DFT results

A P atom occupying an O lattice site (P_O) in periclase (MgO) (charge 0, spin 1/2, about D3d symmetry, nucleus: Mg with 6 O at 2.09 to 2.12 Å, 3.61 Å from the atom with the most spin, mean of 2 alike) was studied in PBEsol on HSE06 geometries, where its magnesium-25 quadrupole coupling constant eQV_zz/h equals 0.48 MHz and its Voronoi spin population of the atom equals -0.001 electrons.